{"compound": "InNb₁₂Sb₃", "space_group": "Pmmm, #47", "system": "neutral antisite In on the Nb sublattice (InNb) (site 5 of 5), 32-atom host supercell", "method": "HSE06", "remark": "doubtful: the average over energy may be far from the value at the Fermi level itself, and can even change the other way", "electronic density of states near the Fermi level (within about 0.4 eV) [states/eV per atom]": 0.533}
{"compound": "LaZn4", "space_group": "Cmcm", "system": "neutral Zn vacancy (site 3 of 3), 30-atom cell", "method": "optB88-vdW", "electronic density of states near the Fermi level (within about 0.4 eV) [states/eV per atom]": 0.656}
{"compound": "Bi₂SnIn₉", "space_group": "P4/mmm, #123", "method": "r2SCAN", "electronic density of states near the Fermi level (within about 0.4 eV) [states/eV per atom]": 0.510}
{"compound": "Ca2In8Sn", "space_group": "Cmmm", "system": "Hf substituting for Ca, 1 in 6", "method": "HISS", "electronic density of states near the Fermi level (within about 0.4 eV) [states/eV per atom]": 0.409}
{"compound": "Nb₃S₄", "space_group": "P6₃/m, #176", "system": "substitutional La on the Nb site (LaNb), 16.7% La-doped", "method": "TM", "electronic density of states near the Fermi level (within about 0.4 eV) [states/eV per atom]": 0.434}
{"compound": "Ga₂Al₂CoRuSc₃", "space_group": "Pm, #6", "method": "optPBE-vdW", "electronic density of states near the Fermi level (within about 0.4 eV) [states/eV per atom]": 0.585, "E_mix (ref. Sc₃RuCoGa₄ and Sc₃RuCoAl₄, both P6̄) [meV/atom]": -24.45}
{"compound": "Ni₄Ti₂ZrGe₄", "space_group": "Imm2, #44", "method": "r2SCAN", "electronic density of states near the Fermi level (within about 0.4 eV) [states/eV per atom]": 0.494, "E_mix (ref. Zr₃Ni₄Ge₄ and Ti₃Ni₄Ge₄, both Immm) [meV/atom]": 13.92}
{"compound": "Mn2Al3Cd9", "space_group": "C2", "method": "PBEsol", "electronic density of states near the Fermi level (within about 0.4 eV) [states/eV per atom]": 0.498, "spin polarization near the Fermi level [%]": -37.95, "largest on-site spin moment [Bohr magnetons]": 2.740, "E_mix (ref. MnAl₆ and MnCd₆, both Cmcm) [meV/atom]": 83.27}
{"compound": "Al₄In₃AuBa₂", "space_group": "P4̄m2, #115", "system": "substitutional Si on the In site (SiIn) (4-fold site), 16.7% Si-doped", "method": "HSE06", "remark": "doubtful", "electronic density of states near the Fermi level (within about 0.4 eV) [states/eV per atom]": 0.278}
{"compound": "CaZn11", "space_group": "I41/amd", "system": "Hg substituting for Zn (site 3 of 3), 1 in 22", "method": "HSE06", "electronic density of states near the Fermi level (within about 0.4 eV) [states/eV per atom]": 0.179}
{"compound": "VMoSb4", "space_group": "Cm", "method": "HSE12s", "electronic density of states near the Fermi level (within about 0.4 eV) [states/eV per atom]": 0.306}
{"compound": "CoNi2Cu", "space_group": "I-4m2", "system": "neutral Cu-on-Ni antisite (site 1 of 2), 36-atom cell", "method": "r2SCAN", "electronic density of states near the Fermi level (within about 0.4 eV) [states/eV per atom]": 0.894, "spin polarization near the Fermi level [%]": -67.40, "M_tot per cell [Bohr magnetons]": 28.04, "largest on-site spin moment [Bohr magnetons]": 2.038}
{"compound": "Sn₂CuSb₃", "space_group": "Cc, #9", "system": "substitutional In on the Sn site (InSn) (site 2 of 2), sublattice concentration 1/12", "method": "optB88-vdW", "electronic density of states near the Fermi level (within about 0.4 eV) [states/eV per atom]": 0.229}
{"compound": "AlPt₃Mg₂", "space_group": "Cmmm, #65", "system": "substitutional Cd on the Mg site (CdMg) (site 3 of 3), sublattice concentration 1/12", "method": "LDA", "electronic density of states near the Fermi level (within about 0.4 eV) [states/eV per atom]": 0.244}
{"compound": "Al₈NiZr₂", "space_group": "P4/mmm, #123", "system": "substitutional Co on the Ni site (CoNi), sublattice concentration 1/4", "method": "r2SCAN", "electronic density of states near the Fermi level (within about 0.4 eV) [states/eV per atom]": 0.348}
{"compound": "Ta₄ZrC₅", "space_group": "I4/mmm, #139", "system": "substitutional Ti on the Ta site (TiTa) (site 2 of 2), sublattice concentration 1/20", "method": "PBEsol", "electronic density of states near the Fermi level (within about 0.4 eV) [states/eV per atom]": 0.299}
{"compound": "CuSn₃O₄", "system": "2D sheet", "method": "r2SCAN", "electronic density of states near the Fermi level (within about 0.4 eV) [states/eV per atom]": 0.120}
{"compound": "Ga₃InAsSb₃", "space_group": "Pm, #6", "method": "PBEsol", "electronic density of states near the Fermi level (within about 0.4 eV) [states/eV per atom]": 0.077}
{"compound": "MoW₃Ge₂Si₆", "space_group": "C2/m, #12", "system": "neutral antisite W on the Ge sublattice (WGe), 36-atom host supercell", "method": "OFR2", "electronic density of states near the Fermi level (within about 0.4 eV) [states/eV per atom]": 0.251}
{"compound": "rock salt InAs", "system": "substitutional Si on the As site (SiAs), sublattice concentration 1/16", "method": "PBEsol", "electronic density of states near the Fermi level (within about 0.4 eV) [states/eV per atom]": 0.543}
{"compound": "MoWGeSi₃", "space_group": "P4/mmm, #123", "system": "substitutional Nb on the W site (NbW) (next to 2 Ge and 8 Si), sublattice concentration 1/8", "method": "PBEsol", "electronic density of states near the Fermi level (within about 0.4 eV) [states/eV per atom]": 0.187}
{"compound": "SnTi₃", "space_group": "Pm3̄m, #221", "system": "substitutional Sc on the Ti site (ScTi), 16.7% Sc-doped", "method": "r2SCAN", "electronic density of states near the Fermi level (within about 0.4 eV) [states/eV per atom]": 1.348}
{"compound": "ZnNiPdBa", "space_group": "R3m, #160", "system": "substitutional La on the Ba site (LaBa), sublattice concentration 1/8", "method": "PBEsol", "electronic density of states near the Fermi level (within about 0.4 eV) [states/eV per atom]": 0.544}
{"compound": "GaTi₂", "space_group": "I4/mmm, #139", "system": "substitutional Al on the Ga site (AlGa), sublattice concentration 1/9", "method": "HSE06", "electronic density of states near the Fermi level (within about 0.4 eV) [states/eV per atom]": 0.430}
{"compound": "InNb₂", "space_group": "I4/mmm, #139", "system": "neutral In monovacancy (VIn), 27-atom host supercell", "method": "HISS", "electronic density of states near the Fermi level (within about 0.4 eV) [states/eV per atom]": 0.548}
{"compound": "Cu₂TiF₈", "space_group": "P3̄m1, #164", "method": "LDA", "electronic density of states near the Fermi level (within about 0.4 eV) [states/eV per atom]": 0.959, "spin polarization near the Fermi level [%]": -13.04, "largest on-site spin moment [Bohr magnetons]": 0.134}
{"compound": "Pt₂Ce", "space_group": "Fd3̄m, #227", "system": "substitutional La on the Ce site (LaCe), 25% La-doped", "method": "r2SCAN", "electronic density of states near the Fermi level (within about 0.4 eV) [states/eV per atom]": 0.788, "spin polarization near the Fermi level [%]": 38.65}
{"compound": "BiY₂O₂", "space_group": "I4/mmm, #139", "method": "r2SCAN+SOC", "electronic density of states near the Fermi level (within about 0.4 eV) [states/eV per atom]": 0.126}
{"compound": "InCoMn₂", "space_group": "F4̄3m, #216", "system": "substitutional Zn on the Co site (ZnCo), sublattice concentration 1/8", "method": "r2SCAN+rVV10", "remark": "doubtful", "electronic density of states near the Fermi level (within about 0.4 eV) [states/eV per atom]": 0.649, "spin polarization near the Fermi level [%]": -19.24, "M_tot per cell [Bohr magnetons]": 0.346, "largest on-site spin moment [Bohr magnetons]": 4.060}
{"compound": "ScLa₅As₂S", "space_group": "Cm, #8", "method": "AM05", "electronic density of states near the Fermi level (within about 0.4 eV) [states/eV per atom]": 1.146}
{"compound": "CaLa2Te3", "space_group": "P-3m1", "method": "r2SCAN", "electronic density of states near the Fermi level (within about 0.4 eV) [states/eV per atom]": 0.471}
{"compound": "Nb₂Ti₅", "space_group": "C2/c, #15", "method": "PBEsol", "electronic density of states near the Fermi level (within about 0.4 eV) [states/eV per atom]": 1.328}